Compound  Theory  Shortest Ta–N bond length between adsorbate and surface [Å]  Shortest Ta_ads–Ta_surf distance [Å]  Shortest I–Ta bond length between adsorbate and surface [Å]  Shortest N–Ta bond length between adsorbate and surface [Å]  Longest tantalum-iodine bond length in the adsorbate [Å]  Adsorbate Ta–N bond length [Å]
Ta(NH)I₂ on N-terminated ε-TaN(10-11)  rev-vdW-DF2  2.11  2.76  2.91  2.16  2.79  2.02